compound, system, functional, remark, result
Si vacancy with 2 added H atoms near the HfSiO4/Si(001) interface, "3.1 Å into the Si from interface 1, the upper (001) face of Si against HfSiO4", HSE06, one site in one model; one charge is only metastable; includes a wider rearrangement of the stack; this method missed its lab check, thermodynamic transition level ε(+2/0) relative to the Si valence band maximum -0.29 eV; thermodynamic transition level ε(+1/0) relative to the Si valence band maximum -0.46 eV; thermodynamic transition level ε(0/-1) relative to the Si valence band maximum 1.37 eV
N substituting for Si near the interface between SiO2 and Si(001), "1.5 Å into the Si from interface 2, at a site bonded to 2 O + 2 Si", r2SCAN, one site in one model; one charge is only metastable; a nearby site is lower; a lower state of another sort isn't counted; includes a wider rearrangement of the stack; its rebonding leaves an atom further out short of a bond; the same calculation in HSE06 missed its lab check, thermodynamic transition level ε(-1/-2) relative to the Si valence band maximum 3.53 eV; thermodynamic transition level ε(-1/-3) relative to the Si valence band maximum 2.35 eV